{"formula": "ordered Hg0.25Zn0.75S", "sg": "P-43m, #215", "xc": "r²SCAN", "r2SCAN electronic dielectric constant": 6.11}